Calculated properties

| formula | functional | range-separation parameter [Å⁻¹] |
|---|---|---|
| alpha-lanthanum metaborate | a fit to the RPA's screening (on r²SCAN's bands) | 1.45 |